First-principles data

Compound; System; Functional; Remark; Initial-state O 1s core-level shift (CLS) from the mean O binding energy in the defect-free film [eV]; O 1s BE shift (initial state only, same atom, defective minus pristine) [eV]
amorphous 2:3:1 indium-gallium-zinc oxide; "O atom (neighbours Ga at 1.87 Å (which has 4 O), Zn at 1.89 Å (4 O), In at 2.15 Å (6 O), In at 2.20 Å (6 O); 3.97 Å from the defect) at an O vacancy (charge 0; the missing O was bonded to 1 In and 2 Ga; nearest metals In at 1.3 Å, Ga at 1.8 Å, Ga at 2.4 Å, In at 3.3 Å and Zn at 3.5 Å)"; r²SCAN; "not checked against measurements; a learned potential made the glass; with the core hole its sign may differ"; 0.26; 0.57
amorphous In-Zn oxide (In:Zn = 1:1); "O atom (of a hydroxyl; neighbours Zn at 2.08 Å (which has 4 O), In at 2.25 Å (5 O), In at 2.39 Å (6 O); H at 1.002 Å; 1.0 Å from the defect) at interstitial H (charge -1; as a hydroxyl; nearest metals In at 2.6 Å, Zn at 2.6 Å, In at 2.6 Å, In at 2.9 Å and Zn at 2.9 Å)"; r²SCAN; "not checked against measurements; a learned potential made the glass; metals trap two of the electrons, and in HSE06 such forms are almost never as stable as charge +1; includes a lasting rearrangement of the glass; without the cell's charged background, about 0.2 eV higher per unit of positive charge; with the core hole its sign may differ"; 0.51; 0.81
amorphous 1:2:1 indium-gallium-zinc oxide; "O atom (bonded to 1 In and 2 Ga; to 1 In, 2 Ga and 1 Zn without the defect; 2.33 Å from the defect) at an O vacancy (charge 0; the missing O was bonded to 1 In and 2 Ga; nearest metals Ga at 1.4 Å, Ga at 1.5 Å, In at 3.3 Å, In at 3.4 Å and Ga at 3.5 Å)"; r²SCAN; "not checked against measurements; a learned potential made the glass; includes a lasting rearrangement of the glass; with the core hole its sign may differ"; -0.45; -0.18
amorphous 1:3:6 indium-gallium-zinc oxide; "O atom (neighbours Zn at 1.91 Å (which has 4 O), Zn at 1.94 Å (4 O), In at 2.14 Å (5 O), In at 2.37 Å (4 O); 3.3 Å from the defect) at an O vacancy holding one H (charge -1; as H on metal; the missing O was bonded to 3 In and 1 Zn; nearest metals In at 2.1 Å, Zn at 2.3 Å, In at 2.4 Å, In at 2.4 Å and In at 3.1 Å)"; r²SCAN; "not checked against measurements; a learned potential made the glass; it may ionize in a larger cell; metals trap two of the electrons, and in HSE06 such forms are almost never as stable as charge +1; without the cell's charged background, about 0.2 eV higher per unit of positive charge; with the core hole its sign may differ"; -0.36; -0.79
a-InGaZnO4; "O atom (bonded to 1 In and 2 Ga; 2.45 Å from the defect) at an O vacancy with one H 3.4 Å away (charge -1; as H on metal; the missing O was bonded to 3 In and 1 Ga; the metals nearest to the vacant site are Ga at 1.5 Å, Zn at 1.9 Å, Ga at 2.2 Å, Zn at 3.2 Å and Ga at 3.3 Å)"; r²SCAN; "not checked against measurements; a learned potential made the glass; metals trap two of the electrons, and in HSE06 such forms are almost never as stable as charge +1; without the cell's charged background, about 0.2 eV higher per unit of positive charge; with the core hole its sign may differ"; 0.52; 0.09
amorphous indium zinc oxide with an atomic In:Zn ratio of 2:1; "O atom (bonded to 3 In and 1 Zn; 3.46 Å from the defect) at an O vacancy (charge +2; the missing O was bonded to 4 In; nearest metals In at 2.1 Å, In at 2.3 Å, In at 2.5 Å, In at 2.6 Å and In at 3.3 Å)"; r²SCAN; "not checked against measurements; a learned potential made the glass; without the cell's charged background, about 0.2 eV higher per unit of positive charge; with the core hole its sign may differ"; 0.17; 0.20
amorphous In-Ga oxide (In:Ga = 1:5); "O atom (bonded to 3 Ga; 3.03 Å from the defect) at an O vacancy (charge 0; the missing O was bonded to 1 In and 2 Ga; nearest metals Ga at 1.5 Å, Ga at 1.7 Å, In at 2.2 Å, Ga at 3.5 Å and Ga at 3.6 Å)"; r²SCAN; "not checked against measurements; a learned potential made the glass; with the core hole its sign may differ"; 0.39; -0.03
amorphous In-Zn oxide (In:Zn = 1:2); "O atom (bonded to 4 Zn; 3.07 Å from the defect) at interstitial H (charge +1; as a hydroxyl; nearest metals Zn at 2.4 Å, Zn at 2.5 Å, In at 2.7 Å, In at 2.7 Å and Zn at 3.0 Å)"; r²SCAN; "not checked against measurements; a learned potential made the glass; without the cell's charged background, about 0.2 eV higher per unit of positive charge; with the core hole its sign may differ"; 0.26; 0.10
amorphous indium zinc oxide with an atomic In:Zn ratio of 5:1; "O atom (bonded to 3 In; 3.39 Å from the defect) at interstitial H (charge -1; as a hydroxyl; nearest metals Zn at 2.5 Å, In at 2.6 Å, In at 2.6 Å, In at 2.7 Å and In at 3.1 Å)"; r²SCAN; "not checked against measurements; a learned potential made the glass; it may ionize in a larger cell; metals trap two of the electrons, and in HSE06 such forms are almost never as stable as charge +1; includes a lasting rearrangement of the glass; without the cell's charged background, about 0.2 eV higher per unit of positive charge; with the core hole its sign may differ"; -0.03; -0.46
amorphous 10:1:1 indium-gallium-zinc oxide; "O atom (bonded to 3 In; to 4 In without the defect; 2.38 Å from the defect) at an O vacancy (charge +2; the missing O was bonded to 4 In; nearest metals In at 2.1 Å, In at 2.2 Å, In at 2.5 Å, In at 2.6 Å and Zn at 3.4 Å)"; r²SCAN; "not checked against measurements; a learned potential made the glass; without the cell's charged background, about 0.2 eV higher per unit of positive charge; with the core hole its sign may differ"; -0.58; 0.10
amorphous 1:4:1 indium-gallium-zinc oxide; "O atom (bonded to 3 Ga; 2.48 Å from the defect) at interstitial H (charge -1; as H on metal; nearest metals Ga at 1.7 Å, Ga at 1.8 Å, Ga at 2.6 Å, Zn at 2.7 Å and In at 3.1 Å)"; r²SCAN; "not checked against measurements; a learned potential made the glass; usually not the lowest form at this charge; without the cell's charged background, about 0.2 eV higher per unit of positive charge; with the core hole its sign may differ"; 0.21; -0.08
amorphous 5:1:6 indium-gallium-zinc oxide; "O atom (bonded to 2 In and 2 Zn; 3.43 Å from the defect) at an O vacancy holding two H (charge +2; as one H on metal and a hydroxyl; the missing O was bonded to 1 In and 2 Zn; nearest metals Zn at 1.9 Å, Zn at 2.0 Å, In at 2.2 Å, Zn at 2.7 Å and Zn at 3.1 Å)"; r²SCAN; "not checked against measurements; a learned potential made the glass; without the cell's charged background, about 0.2 eV higher per unit of positive charge; with the core hole its sign may differ"; -0.27; -0.31
amorphous 2:1:1 indium-gallium-zinc oxide; "O atom (bonded to 3 In and 1 Zn; 3.95 Å from the defect) at an O vacancy (charge 0; the missing O was bonded to 3 In and 1 Zn; nearest metals In at 1.8 Å, Zn at 2.1 Å, In at 2.3 Å, In at 2.3 Å and Ga at 3.3 Å)"; r²SCAN; "not checked against measurements; a learned potential made the glass; with the core hole its sign may differ"; 0.06; 0.19
amorphous 5:1:3 indium-gallium-zinc oxide; "O atom (bonded to 2 In and 1 Ga; 2.88 Å from the defect) at an O vacancy (charge 0; the missing O was bonded to 2 In, 1 Ga and 1 Zn; nearest metals In at 1.7 Å, In at 1.9 Å, Zn at 2.6 Å, Ga at 3.2 Å and Ga at 3.3 Å)"; r²SCAN; "not checked against measurements; a learned potential made the glass; with the core hole its sign may differ"; 0.00; -0.12
amorphous Ga-Zn oxide (Ga:Zn = 2:1); "O atom (bonded to 3 Ga; 3.72 Å from the defect) at an O vacancy (charge +2; the missing O was bonded to 2 Ga and 1 Zn; nearest metals Ga at 2.3 Å, Zn at 2.3 Å, Ga at 2.4 Å, Ga at 3.1 Å and Ga at 3.4 Å)"; r²SCAN; "not checked against measurements; a learned potential made the glass; without the cell's charged background, about 0.2 eV higher per unit of positive charge; with the core hole its sign may differ"; 0.38; 0.47
amorphous In-Zn oxide (In:Zn = 1:3); "O atom (bonded to 3 In; 2.84 Å from the defect) at an O vacancy (charge 0; the missing O was bonded to 1 In and 3 Zn; nearest metals In at 1.7 Å, Zn at 1.8 Å, Zn at 2.1 Å, Zn at 2.5 Å and In at 3.3 Å)"; r²SCAN; "not checked against measurements; a learned potential made the glass; it may ionize in a larger cell; with the core hole its sign may differ"; -0.82; -0.02
amorphous 4:1:1 indium-gallium-zinc oxide; "O atom (neighbours In at 2.19 Å (which has 5 O), In at 2.25 Å (5 O), In at 2.29 Å (5 O), In at 2.32 Å (6 O); 1.68 Å from the defect) at an O vacancy (charge +2; the missing O was bonded to 4 In; nearest metals In at 2.0 Å, In at 2.3 Å, In at 2.5 Å, In at 2.6 Å and In at 3.1 Å)"; r²SCAN; "not checked against measurements; a learned potential made the glass; includes a lasting rearrangement of the glass; without the cell's charged background, about 0.2 eV higher per unit of positive charge; with the core hole its sign may differ"; 0.55; 0.72
amorphous indium zinc oxide with an atomic In:Zn ratio of 1:5; "O atom (bonded to 1 In and 3 Zn; 2.87 Å from the defect) at an O vacancy with one H 2.6 Å away (charge +1; as H on metal; the missing O was bonded to 1 In and 3 Zn; the metals nearest to the vacant site are Zn at 2.4 Å, Zn at 2.6 Å, Zn at 2.7 Å, In at 2.9 Å and Zn at 3.1 Å)"; r²SCAN; "not checked against measurements; a learned potential made the glass; includes a lasting rearrangement of the glass; without the cell's charged background, about 0.2 eV higher per unit of positive charge; with the core hole its sign may differ"; -0.25; -0.25
amorphous Ga-Zn oxide (Ga:Zn = 1:1); "O atom (bonded to 1 Ga and 3 Zn; 3.68 Å from the defect) at an O vacancy with one H 2.2 Å away (charge -1; as H on metal; the missing O was bonded to 1 Ga and 3 Zn; the metals nearest to the vacant site are Ga at 1.5 Å, Zn at 1.7 Å, Zn at 1.8 Å, Zn at 2.0 Å and Ga at 3.3 Å)"; r²SCAN; "not checked against measurements; a learned potential made the glass; metals trap two of the electrons; without the cell's charged background, about 0.2 eV higher per unit of positive charge; with the core hole its sign may differ"; 0.30; -0.01
amorphous In-Ga-Zn oxide (In:Ga:Zn = 1:1:2); "O atom (of a hydroxyl; neighbours Zn at 2.09 Å (which has 4 O), In at 2.16 Å (6 O), In at 2.32 Å (5 O); H at 0.995 Å; 1.0 Å from the defect) at interstitial H (charge +1; as a hydroxyl; nearest metals Zn at 2.5 Å, Zn at 2.5 Å, In at 2.7 Å, In at 2.7 Å and In at 2.7 Å)"; r²SCAN; "not checked against measurements; a learned potential made the glass; includes a lasting rearrangement of the glass; without the cell's charged background, about 0.2 eV higher per unit of positive charge; with the core hole its sign may differ"; 0.57; 1.10
amorphous indium gallium oxide with an atomic In:Ga ratio of 1:1; "O atom (bonded to 1 In and 3 Ga; 2.63 Å from the defect) at an O vacancy holding one H (charge +1; as H on metal; the missing O was bonded to 2 In and 2 Ga; nearest metals Ga at 2.1 Å, In at 2.2 Å, Ga at 2.4 Å, In at 2.9 Å and In at 3.4 Å)"; r²SCAN; "not checked against measurements; a learned potential made the glass; the structure isn't a minimum in HSE06; without the cell's charged background, about 0.2 eV higher per unit of positive charge; with the core hole its sign may differ"; 0.80; 0.17
amorphous indium gallium oxide with an atomic In:Ga ratio of 2:1; "O atom (bonded to 1 In and 2 Ga; 3.16 Å from the defect) at interstitial H (charge +1; as a hydroxyl; nearest metals In at 2.3 Å, In at 2.6 Å, In at 2.7 Å, In at 2.7 Å and Ga at 3.0 Å)"; r²SCAN; "not checked against measurements; a learned potential made the glass; without the cell's charged background, about 0.2 eV higher per unit of positive charge; with the core hole its sign may differ"; 0.12; 0.01
amorphous 3:2:1 indium-gallium-zinc oxide; "O atom (bonded to 2 In and 2 Zn; 3.96 Å from the defect) at interstitial H (charge -1; as a hydroxyl; nearest metals Ga at 2.4 Å, Ga at 2.5 Å, In at 2.6 Å, In at 2.9 Å and Ga at 3.3 Å)"; r²SCAN; "not checked against measurements; a learned potential made the glass; metals trap two of the electrons, and in HSE06 such forms are almost never as stable as charge +1; without the cell's charged background, about 0.2 eV higher per unit of positive charge; with the core hole its sign may differ"; -0.12; -0.06
amorphous 1:3:2 indium-gallium-zinc oxide; "O atom (bonded to 1 In and 2 Ga; 2.91 Å from the defect) at an O vacancy holding one H (charge +1; as H on metal; the missing O was bonded to 2 Ga and 1 Zn; nearest metals Ga at 1.8 Å, Ga at 1.9 Å, Zn at 2.2 Å, Ga at 2.9 Å and Zn at 3.4 Å)"; r²SCAN; "not checked against measurements; a learned potential made the glass; without the cell's charged background, about 0.2 eV higher per unit of positive charge; with the core hole its sign may differ"; -0.16; 0.12
amorphous 3:1:1 indium-gallium-zinc oxide; "O atom (bonded to 3 In and 1 Ga; 2.73 Å from the defect) (the higher in shift of 2 such) at an O vacancy (charge +2; the missing O was bonded to 4 In; nearest metals In at 2.2 Å, In at 2.6 Å, In at 2.7 Å, In at 3.1 Å and In at 3.6 Å)"; r²SCAN; "not checked against measurements; a learned potential made the glass; without the cell's charged background, about 0.2 eV higher per unit of positive charge; with the core hole its sign may differ"; 0.88; 0.24
amorphous indium gallium oxide with an atomic In:Ga ratio of 1:2; "O atom (neighbours Ga at 1.78 Å (which has 4 O), In at 1.97 Å (4 O); 2.92 Å from the defect) at an O vacancy (charge 0; the missing O was bonded to 2 In and 1 Ga; nearest metals In at 1.8 Å, Ga at 1.8 Å, In at 2.5 Å, Ga at 3.6 Å and Ga at 3.6 Å)"; r²SCAN; "not checked against measurements; a learned potential made the glass; with the core hole its sign may differ"; -0.47; 0.49
amorphous gallium zinc oxide with an atomic Ga:Zn ratio of 1:2; "O atom (bonded to 2 Ga and 1 Zn; 2.75 Å from the defect) at an O vacancy holding one H (charge -1; as H on metal; the missing O was bonded to 2 Ga and 1 Zn; nearest metals Zn at 1.8 Å, Ga at 1.9 Å, Ga at 2.1 Å, Zn at 2.7 Å and Ga at 3.4 Å)"; r²SCAN; "not checked against measurements; a learned potential made the glass; metals trap two of the electrons, and in HSE06 such forms are almost never as stable as charge +1; without the cell's charged background, about 0.2 eV higher per unit of positive charge; with the core hole its sign may differ"; 0.06; 0.12
a-Ga2O3; "O atom (bonded to 3 Ga; 2.67 Å from the defect) (the higher in shift of 2 such) at an O vacancy holding two H (charge 0; as two H on metals; the missing O was bonded to 3 Ga; nearest metals Ga at 1.8 Å, Ga at 1.9 Å, Ga at 2.0 Å, Ga at 2.8 Å and Ga at 3.2 Å)"; r²SCAN; "not checked against measurements; a learned potential made the glass; with the core hole its sign may differ"; -0.36; -0.17